formula  space group  method  r²SCAN bandgap excluding SOC [eV]
Nb2Rh2InSb  No. 122  r²SCAN  0.48